Computed values

Task: estimate the r2SCAN meta-GGA result for an interstitial B atom in orthorhombic MgSnN2.
Answer: volume that one added B atom takes up 21.4 Å³ and change of the cell's net moment with one B atom added 0.00 μB

Task: estimate the r2SCAN meta-GGA result for an interstitial B atom in kotulskite (PdTe) (P63/mmc, #194).
Answer: volume that one added B atom takes up 20.0 Å³ and change of the cell's net moment with one B atom added 0.00 μB

Task: estimate the r2SCAN+U result for an interstitial B atom in low-temperature orthorhombic La2NiO4.
Answer: volume that one added B atom takes up 17.5 Å³ and change of the cell's net moment with one B atom added 1 μB

Task: estimate the r2SCAN meta-GGA result for an interstitial B atom in CrN2 (P63/mmc, #194).
Answer: volume that one added B atom takes up 12.6 Å³ and change of the cell's net moment with one B atom added 3 μB

Task: estimate the r2SCAN meta-GGA result for an interstitial B atom in Dy2FeN3 (Immm, #71) (remark: 4f moments left out).
Answer: volume that one added B atom takes up 9.0 Å³ and change of the cell's net moment with one B atom added 1.78 μB

Q: What does r2SCAN meta-GGA give for an interstitial B atom in VP4 (C2/c, #15)?
A: The volume that one added B atom takes up is -5.4 Å³ and the change of the cell's net moment with one B atom added is 1 μB.

Task: estimate the r2SCAN meta-GGA result for an interstitial B atom in Sr4Pd5Zn3 (P-6m2, #187) (remark: with one Pd atom pushed out of its site).
Answer: volume that one added B atom takes up -13.1 Å³

Q: What does r2SCAN meta-GGA give for an interstitial B atom in ordered In0.5Ga0.5N (Pmc21, #26)?
A: The volume that one added B atom takes up is 19.2 Å³ and the change of the cell's net moment with one B atom added is 0.00 μB.

Task: estimate the r2SCAN meta-GGA result for an interstitial B atom in TiSiO4 (F-43m, #216).
Answer: volume that one added B atom takes up -132.5 Å³ and change of the cell's net moment with one B atom added 1 μB

Task: estimate the r2SCAN meta-GGA result for an interstitial B atom in MnP-type NiSi.
Answer: volume that one added B atom takes up 10.2 Å³ and change of the cell's net moment with one B atom added 0.00 μB

Task: estimate the r2SCAN meta-GGA result for an interstitial B atom in Ta3W (Immm, #71).
Answer: volume that one added B atom takes up 9.3 Å³ and change of the cell's net moment with one B atom added 0.00 μB

Task: estimate the r2SCAN meta-GGA result for an interstitial B atom in Ir3Si2 (P-3m1, #164).
Answer: volume that one added B atom takes up 3.8 Å³ and change of the cell's net moment with one B atom added 0.00 μB

Q: What does r2SCAN meta-GGA give for an interstitial B atom in MgZr2N (R-3m, #166) (remark: with one N atom pushed out of its site)?
A: The volume that one added B atom takes up is 2.9 Å³.

Task: estimate the r2SCAN meta-GGA result for an interstitial B atom in HfTa2N (P4/nmm, #129).
Answer: volume that one added B atom takes up 6.5 Å³ and change of the cell's net moment with one B atom added 0.00 μB

Q: What does r2SCAN meta-GGA give for an interstitial B atom in CoP3 (Im-3, #204)?
A: The volume that one added B atom takes up is 3.1 Å³ and the change of the cell's net moment with one B atom added is 0.00 μB.